Compound; Symmetry; System; Theory; Calculated VBM–CBM gap [eV]
Ti2GaC; R3m; -; HSE06; 0.00
Cu1 S6 Y3; #2; -; HSE06; 0.66
Fe1 P1 Te1; #14; -; HSEsol; 1.86
Ir7 Zr1; #225; -; HSE06; 0.00
yttrium oxytelluride; #139; -1% biaxial strain in the (110) plane; optB88-vdW; 1.15
Au1 Y4 Zn1; #123; -1.2% biaxial strain in the (001) plane; r²SCAN; 0.00
chalcopyrite CuBSe2; -; -; r2SCANh; 2.32
Ba1 O12 Sr3 Zr4; #111; +1% biaxial strain in the (001) plane, other dimensions held; HSE06; 5.00